First-principles data

[r2SCAN] Pd2InO4 (I41/a): mean atomic volume = 11.3 Å³/atom
[Boltzmann equation in r²SCAN] Mg3MoN4 (Pmn21): relative coherence contribution to the lattice thermal conductivity at room temperature (BTE, r2SCAN) = 1.00 %, highest-to-lowest directional ratio of lattice thermal conductivity κ_l at room temperature obtained by solving the BTE with r2SCAN force constants = 1.27, minimum over directions of the lattice thermal conductivity κ_l at room temperature from r2SCAN Boltzmann transport = 34.03 W/m·K, average frequency-normalised phonon linewidth at room temperature (Boltzmann transport, r2SCAN) = 0.70 %, isotropic average of the lattice thermal conductivity tensor at room temperature (Boltzmann transport, r2SCAN meta-GGA) = 39.49 W/m·K, isotropically averaged lattice contribution to the thermal conductivity for a crystallite size of 20 nm at room temperature (DFT, r2SCAN) = 8.53 W/m·K
[DD-r²SCANH] wurtzite MgS (P63mc): calculated band gap = 5.72 eV
[r2SCAN] SrMg2UN4 (I4/mmm): net magnetic moment μ = 0.00 Bohr magnetons per atom
[Boltzmann equation in r²SCAN+rVV10] ZnSc2S4 (Fd-3m): relative coherence contribution to the lattice thermal conductivity at room temperature (BTE, r2SCAN) = 4.00 %, highest-to-lowest directional ratio of lattice thermal conductivity κ_l at room temperature obtained by solving the BTE with r2SCAN force constants = 1.00, minimum over directions of the lattice thermal conductivity κ_l at room temperature from r2SCAN Boltzmann transport = 9.62 W/m·K, average frequency-normalised phonon linewidth at room temperature (Boltzmann transport, r2SCAN) = 1.40 %, isotropic average of the lattice thermal conductivity tensor at room temperature (Boltzmann transport, r2SCAN meta-GGA) = 9.62 W/m·K
[HSE06] Cs3AuO (P63/mmc): calculated band gap = 2.44 eV
[r2SCAN] CsMn(CN)3 (Fm-3m): D_calc = 3.48 g/cm^3, energy relative to competing phases = 95 meV/atom, cohesion energy = 5.38 eV atom⁻¹, Fermi-level density of states = 0.20 per eV per atom
[r²SCAN+U] Cu5O2(AsO4)2 (P-1): phonon mean free path at 50% cumulative lattice thermal conductivity at room temperature (BTE, r2SCAN+U) = 24.7 nm, four-phonon contribution to the total scattering rate of heat-carrying phonons at room temperature (BTE, r2SCAN+U) = 22.2 %
[r²SCAN, from the optical spectrum] Ta2B (I4/mcm): Drude plasma frequency = 4.67 eV
[r²SCAN+U] LuVO3 (Pnma): mean atomic volume = 10.9 Å³/atom
[r2SCAN] SrAg12 (I4/mmm): net magnetic moment μ = 0.00 Bohr magnetons per atom
[r2SCAN] Ta3O7F (Cmm2): ΔH_f = -3.16 eV atom⁻¹